Simulation summary

When Ba3MgSb2O9 in P63/mmc, no. 194 is calculated with r2SCAN, the static relative permittivity is 17.2. Experiment gives it a static permittivity of 21.5 (ceramic, at 5.1 GHz).
When PbB4O7 in Pmn21, no. 31 is calculated with r2SCAN, the static relative permittivity is 16.1.
We ran r2SCAN and HSE06 on Gd3NiAlS7 in P63, no. 173 and found that its static relative permittivity is 15.0.
We ran r2SCAN and PBEsol+U on MgScVS4 in Imma, no. 74 and found that its static relative permittivity is 14.5.
We ran r2SCAN and r2SCAN+rVV10 on BaGaSb in P3m1, no. 156 and found that its static relative permittivity is 26.2.
When NaCdSb in Pnma, no. 62 is calculated with r2SCAN and r2SCAN+rVV10, the static relative permittivity is 22.6.
When Ba2HfSe4 in I4/mmm is calculated with r2SCAN and r2SCAN+rVV10, the static relative permittivity is 34.8.
When Ni2ScAsO6 in R3 is calculated with r2SCAN+U and HSE06, the static relative permittivity is 12.8.
We ran r2SCAN and r2SCAN+rVV10 on C6H4MoN6O8Zn2 in I-42m, no. 121 and found that its static relative permittivity is 3.9.
We ran r2SCAN on PtF4 in Fdd2, no. 43 and found that its static relative permittivity is 4.5.
We ran r2SCAN on LaMgAl11O19 in P63mc, no. 186 and found that its static relative permittivity is 12.5. Experiment gives LaMgAl11O19 (P63/mmc) a static permittivity of 14 (ceramic, at 7 GHz).
We ran r2SCAN and HSE06 on Na2Mn2Se3 in C2/c, no. 15 and found that its static relative permittivity is 8.5.
When B1 CsCl is calculated with r2SCAN and r2SCAN+rVV10, the static relative permittivity is 5.0. Measurements on CsCl (phase not stated) find a static permittivity of 7.2 (single crystal, low frequency).
When Ag2PbO2 in C2/c, no. 15 is calculated with r2SCAN, the static relative permittivity is 12.0.
When MoSi2-type OsAl2 is calculated with r2SCAN, the static relative permittivity is 30.1.
We ran r2SCAN and r2SCAN+rVV10 on Ag2In2Se3S in C2, no. 5 and found that its static relative permittivity is 10.9.
We ran r2SCAN+U and HSE06 on Ca2TaMoO6 in C2/m and found that its static relative permittivity is 24.1.
We ran r2SCAN on MgGe(SO4)3 in R3c, no. 161 and found that its static relative permittivity is 6.3.
We ran r2SCAN+U and HSE06 on Ca2TiMoO6 in P-1, no. 2 and found that its static relative permittivity is 70.7.
We ran r2SCAN and r2SCAN+rVV10 on SrCa2Se3 in P-3m1, no. 164 and found that its static relative permittivity is 10.6.
We ran r2SCAN on triclinic Ca5(AsO4)3F apatite and found that its static relative permittivity is 10.7.
When La2MgNbO6 in P21/c is calculated with r2SCAN and HSE06, the static relative permittivity is 24.6.
When NaCrF6 in Pnma is calculated with r2SCAN+U and HSE06, the static relative permittivity is 5.6.
When colquiriite LiCaAlF6 is calculated with r2SCAN, the static relative permittivity is 6.2.
We ran r2SCAN+U and HSE06 on SmCu3Fe4O12 in Im-3 and found that its static relative permittivity is 22.6.
When SrZnPF in P4/nmm, no. 129 is calculated with r2SCAN, the static relative permittivity is 15.1.
When anti-K2NiF4-type Ca4Bi2O is calculated with r2SCAN and r2SCAN+rVV10, the static relative permittivity is 25.8.
We ran r2SCAN on Cd3ZnS4 in P-43m, no. 215 and found that its static relative permittivity is 9.1.
We ran r2SCAN on PbPdSi(P2O7)2 in P21/m, no. 11 and found that its static relative permittivity is 9.7.
When RuIn3 in P42/mnm, no. 136 is calculated with r2SCAN, the static relative permittivity is 36.1.
We ran r2SCAN+U and HSE06 on CuCo2F9 in C2, no. 5 and found that its static relative permittivity is 7.7.
We ran r2SCAN and r2SCAN+rVV10 on MgTe in Fm-3m, no. 225 and found that its static relative permittivity is 21.6. In experiments on MgTe (β, wurtzite, P63mc), the static permittivity is 6.1.